First-principles data

[CCSD(T) with measured sublimation enthalpies] reaction Mo(CH2CHCHCH2)3(g) + 16/3 O3(g) → Mo(s) + CH2CHCHCH2(g) + 8 CO2(g) + 6 H2(g): heat of reaction at 298 K (ΔH) = -43.20 eV
[ωB97M-V/C-PCM//B3LYP-D4] solution-phase reaction H₂O + SiH(OH)(AsH₂)(SiH₃) → Si(OH)₂(AsH₂)(SiH₃) + H₂ (solvent: water), undissociated molecules at 1 mol/L in pure water, no explicit solvent (remark: checked against only a few measurements): reaction Gibbs energy ΔrG at 25 °C = -86.3 kJ mol⁻¹
[RPBE] Si (silicon) (Fd3̄m, #227), ordered alloy with Sn substituting for 1 of 8 Si atoms, neutral Si7Sn cell of symmetry P-43m, in tension along [111], other stresses relaxed (remark: not checked against measurements; earlier instabilities weren't tested): tensile σ_ideal (first true-stress peak) = 15.3 GPa, engineering strain corresponding to the ideal tensile strength = 17.5 %, change in ideal tensile strength relative to the pure host = -16.4 %
[harmonic transition-state theory on optB88-vdW//rev-vdW-DF2] surface step CH₂CCH* + O* → CHCCH* + OH* on the (101̄1) face of ruthenium (remark: the same calculation in rev-vdW-DF2 missed its lab check on barriers): base-10 logarithm of the per-site forward rate constant in s⁻¹ at 200 °C and unit coverages = -1.6, base-10 logarithm of the per-site forward rate constant in s⁻¹ at 300 °C and unit coverages = 1.0, base-10 logarithm of the per-site forward rate constant in s⁻¹ at 400 °C and unit coverages = 2.8, log10 kb (s⁻¹ per site, unit coverages) at 300 °C = 2.3